formula  symmetry  case  theory  remark  result
Ta2WV3C6  C2/m  -  BLYP  -  D(E) averaged from about 0.4 eV below to about 0.4 eV above E_F 0.492 states/eV per atom
ScIn2S4  Imma  -  DFT-r2SCAN  -  a-axis lattice constant 7.646 Å; b lattice parameter 7.736 Å; length of lattice vector c 11.04 Å
YIrZn  Cmcm  -  DFT-PBEsol  -  volume per atom 18 Å^3/atom
Mg3La3AuIn2  P31m  Hg substituting for In, 1 in 12  DFT-r2SCAN  -  substitution energy 0.2 eV
Ag2In2GeSe6  Cc  Al at the Ge position, 1-in-4 replacement  DFT (LDA)  doubtful: it includes the strain energy of another functional's geometry  substitution energy -0.9 eV
CrMoCN  P3m1  (11-20) face, 4.2-Å-thick slab  DFT-r2SCAN  -  D(E) averaged from about 0.2 eV below to about 0.2 eV above E_F 0.752 states/eV per atom
HgZnSe2  P3m1  Ga substituting for Zn (site 4 of 4), 1 in 12  SevenNet-l3i5 (machine-learned potential)  -  substitution energy 0.4 eV
A15 Cr3Pt  -  -  DFT (LDA)  -  D(E) averaged from about 0.4 eV below to about 0.4 eV above E_F 1.398 states/eV per atom
In2Ga2PAs3  P1  Mg at the In position (site 1 of 4), 1-in-8 replacement  DFT-HSE06  -  calculated widest gap in the density of states around E_F 0.853 eV; calculated energy of the lowest unoccupied state relative to the highest occupied state 0.000 eV
ZrPt6Zn5  Cmmm  (010) face, 18.0-Å-thick slab  DFT-r2SCAN  -  electron work function 4.7 eV
Zr4Pt8S12AsSe11  P3m1  -  mBEEF  -  D(E) averaged from about 0.4 eV below to about 0.4 eV above E_F 0.120 states/eV per atom
Sn3Ge8Si  P3m1  As substituting for Si, 1 in 4  DFT-r2SCAN  -  substitution energy 0.2 eV
Sn2S3  -  P substituting for S (2-fold site) in a sheet, 1 in 18  DFT-r2SCAN  -  substitution energy 1.9 eV
Ca2In2S5  P-3m1  -  rVV10  -  E_form -1.4 eV/atom
CaPd4Al6  P-6m2  neutral antisite Pd on the Al sublattice (12-fold site), 33-atom cell, chemical potentials of the pure elements  DFT-r2SCAN  -  formation energy 0.5 eV
CsCl-type VTc  -  (110) face, 4.2-Å-thick slab  HSE12s  -  calculated band gap 0.0 eV
Mg6MnGa2  P-62m  (10-10) face, 6.9-Å-thick slab  DFT (LDA)  not the ground state  electron work function 4.1 eV
Zr8Sn  I4/mmm  -  MACE-MPA-0 (machine-learned potential)  -  shear modulus (VRH average) 28.56 GPa; polycrystalline Young's modulus (Hill) 77.83 GPa; single-crystal elastic constant C11 128.3 GPa; single-crystal elastic constant C12 61.26 GPa; single-crystal elastic constant C13 90.10 GPa; single-crystal elastic constant C33 114.1 GPa
Au5Zn4Ge  P4/mmm  neutral vacancy on the Au sublattice (site 1 of 3), 40-site supercell  vdW-DF2  -  D(E) averaged from about 0.4 eV below to about 0.4 eV above E_F 0.269 states/eV per atom
HfZr3Co4Ni4In4  P-43m  -  SevenNet-l3i5 (machine-learned potential)  -  volume per atom 16 Å^3/atom
TaWMo2S8  Pm  neutral vacancy on the Mo sublattice (site 1 of 2), 24-atom cell, chemical potentials of the pure elements  DFT-HSE06  doubtful: it includes the strain energy of another functional's geometry  formation energy 7.1 eV
Ti2V5W5  P3m1  Hf at the vanadium position (next to 2 Ti, 3 V and 9 W), 1-in-15 replacement  WC  doubtful: it includes the strain energy of another functional's geometry  substitution energy 0.5 eV
BaNiRuGe2  I-4m2  neutral antisite Ge on the Ni sublattice, 25-site supercell  DFT-r2SCAN  -  D(E) averaged from about 0.4 eV below to about 0.4 eV above E_F 0.505 states/eV per atom
Sc2SbSe  Pnma  (001) face, 6.7-Å-thick slab  PET-OMat-S (machine-learned potential)  -  surface energy σ 1.0 J/m²
CaCuAs  I41md  (110) face, 5.8-Å-thick slab  DFT-HSE06  -  electron affinity (EA) 3.2 eV
SrPt2Ge  P63/mmc  (11-20) face, 10.8-Å-thick slab  DFT-r2SCAN  -  surface energy σ 1.0 J/m²
Heusler Co2FeSi  -  Ge at the Si position, 1-in-8 replacement  DFT-PBEsol  -  D(E) averaged from about 0.4 eV below to about 0.4 eV above E_F 1.073 states/eV per atom; spin polarization P close to the Fermi level -66.41 %; M_tot per cell 43.16 Bohr magnetons; highest spin magnetic moment among all atomic sites 2.737 Bohr magnetons
Pd12AlCd3  Im-3m  -  DFT-r2SCAN  -  E_form -0.3 eV/atom
In3Ga5Se4S4  P3m1  I substituting for Se (site 4 of 4), 1 in 12  SCAN+rVV10  doubtful: it includes the strain energy of another functional's geometry  substitution energy 1.7 eV
ordered Hf1.5Ti0.5Pd  P4mm  -  DFT-PBEsol  -  single-crystal elastic constant C33 175.4 GPa; single-crystal elastic constant C44 81.93 GPa; Poisson's ratio (Voigt–Reuss–Hill average) 0.320; polycrystalline longitudinal elastic wave velocity v_l 4.340 km/s; S-wave velocity of the polycrystalline material 2.231 km/s; Debye temperature Θ_D from the average sound velocity 283.8 K
Sc5Si2Te2  -  (001) thin film, about 11 Å thick, orientation given in the ordered crystal's axes, with gallium in place of the outermost scandium  DFT-PBEsol  -  mean nearest-neighbor separation 2.688 Å; thickness excluding van der Waals radii 9.543 Å; substituent–host NN distance in the slab 2.556 Å
Ca2LuSbO6  R-3  -  DFT-r2SCAN  -  E_form -2.9 eV/atom